Compound; Symmetry; Functional; 6s-projected electron count per Tl site in the occupied bands; Thallium 6s band centre (filled states only, valence band top at zero) [eV]; 6p-projected electron count per Tl site in the occupied bands; 5d-projected electron count per Ta site in the occupied bands; 3p-projected electron count per S site in the occupied bands; Sulfur 3p band centre (filled states only, valence band top at zero) [eV]
TlSrTaS4; P21/m; r2SCAN+rVV10; 2.0; -3.50; 0.8; 3.7; 4.7; -1.62